Computed values

[GGA-PBE] La2Cu9Ni3As7 in P-6, no. 174: magnetic moment = 0.0 μB/atom